Calculated properties

1. CrHf3S6 (R-3): r²SCAN Cr 3d electron count per atom (filled states) 4.8, mean energy of the filled chromium 3d states measured from the Fermi level -2.15 eV, Hf 5d electron count per atom (filled states) 2.8, S 3p electron count per atom (filled states) 4.6, mean energy of the filled sulfur 3p states measured from the Fermi level -4.50 eV
2. EuNO<sub>5</sub>H<sub>2</sub> (P2<sub>1</sub>): r2SCAN+rVV10 Eu 5d electron count per atom (filled states) 1.1, occupied Eu 5d band center relative to the valence band maximum -3.19 eV, Eu 4f electron count per atom (filled states) 6.2, occupied Eu 4f band center relative to the valence band maximum -0.81 eV, N 2p electron count per atom (filled states) 1.8, occupied N 2p band center relative to the valence band maximum -7.88 eV